Simulation summary

At the r2SCAN meta-GGA level, Be3K4O5 (C2/c) shows a net magnetic moment of 0.00 μB/atom.

At the r2SCAN meta-GGA level, the (100) Ga5Cd2Cu4Na surface (P4/mbm) shows a work function of 3.88 eV.

According to r2SCAN meta-GGA, TiAcO3 (I4/mcm) (remark: the magnetic order is undecided) has a net magnetic moment of 0.00 μB/atom.

According to r2SCAN meta-GGA, the (111) Zn2PtTa4 surface (Cmmm) has a work function of 4.09 eV.

According to r2SCAN meta-GGA, HfLi2N2 (P63mc) has a volume of 10.1 Å³/atom.

According to r²SCAN+U, the (010) Al3NiBeBO8 surface (Pmc21) has a surface energy of 2.10 J/m2.

According to DD-r²SCANH with spin-orbit coupling, BeNaAs (P4/nmm) has an excess of the least direct gap over the band gap by DD-r2SCANH of 0.05 eV.

At the r²SCAN+rVV10 level, CrTlTe2 (R-3m) shows a net magnetic moment of 0.77 μB/atom.

According to r2SCAN meta-GGA, CoSb3 (cobalt triantimonide) (Pnnm) has a density of 7.67 g/cm³, an energy above competing phases of 191 meV/atom, a cohesive energy of 3.04 eV/atom and a states at Fermi level of 0.57 per eV per atom. In experiments on CoSb3 (skutterudite, Im-3), the density is 7.64 g/cm³ (298 K, X-ray density).

According to r2SCAN meta-GGA, the (11-20) surface of Zn2GeO4 (R-3) (on: cation) (remark: with the H2O split) has an adsorption energy of H2O on a metal or metalloid ion of -2.83 eV.

According to r2SCAN meta-GGA, ordered Mg0.4Cd0.2Zn0.4S (P21) has a density of 3.43 g/cm³, an energy above competing phases of 18 meV/atom and a cohesive energy of 3.43 eV/atom.

According to r2SCAN meta-GGA, the (221) Os5TaTi3Ge surface (P21/m) has a work function of 4.73 eV.

At the r2SCAN meta-GGA level, Sc2In2Zr2N3 (P-3m1) shows a formation energy of -1.45 eV/atom.

According to DFT (PBEsol), Pt3Mo (C2/m) has a shear modulus of 136 GPa and a Young's modulus of 355 GPa.

At the r2SCAN meta-GGA level, the (001) SnRh2ZrSb2 surface (P-4m2) shows an adsorption energy of whole H2 in r2SCAN of -0.46 eV.

According to r2SCAN meta-GGA, TaGaYBaN3 (P21/m) has a bulk modulus of 91 GPa.